{"compound": "F on O's site in amorphous InGaZnO4", "system": "at an O site originally bonded to Ga at 1.89 Å, Zn at 1.95 Å, In at 2.12 Å", "method": "DD-PBE0", "remark": "a learned potential made the glass; not checked against measurements; one site in one model", "ΔE_rxn of O vacancy filling (½F₂ reference, charge 0 → +1, EF = EC, negative when favored) [eV]": -4.56, "ΔE_rxn of O vacancy filling (½F₂ reference, charge +2 → +1, EF = EC, negative when favored) [eV]": -5.40}
{"compound": "a-InGaZnO (In:Ga:Zn = 2:1:2) with one O atom replaced by F", "system": "at an O site originally bonded to Zn at 1.97 Å, In at 2.04 Å, In at 2.09 Å", "method": "HSE06 (relaxed in HSE06)", "remark": "a learned potential made the glass; not checked against measurements; one site in one model", "ΔE_rxn of O vacancy filling (½F₂ reference, charge 0 → +1, EF = EC, negative when favored) [eV]": -4.72, "ΔE_rxn of O vacancy filling (½F₂ reference, charge +2 → +1, EF = EC, negative when favored) [eV]": -5.09}
{"compound": "N_O defect in amorphous In₂O₃", "system": "at an O site originally bonded to In at 2.02 Å, In at 2.10 Å, In at 2.16 Å", "method": "HISS", "remark": "a learned potential made the glass; not checked against measurements, and a related check on crystals missed; one site in one model", "ΔE_rxn of O vacancy filling (½N₂ reference, charge 0 → -1, EF = EC, negative when favored) [eV]": 0.98, "ΔE_rxn of O vacancy filling (½N₂ reference, charge +2 → -1, EF = EC, negative when favored) [eV]": 1.60}
{"compound": "fluorine substituting for oxygen in amorphous indium zinc oxide with In:Zn = 1:2", "system": "at an O site originally bonded to Zn at 1.95 Å, Zn at 1.98 Å, In at 2.17 Å, In at 2.28 Å", "method": "HSE06", "remark": "a learned potential made the glass; not checked against measurements; one site in one model", "ΔE_rxn of O vacancy filling (½F₂ reference, charge 0 → +1, EF = EC, negative when favored) [eV]": -4.81, "ΔE_rxn of O vacancy filling (½F₂ reference, charge +2 → +1, EF = EC, negative when favored) [eV]": -2.86}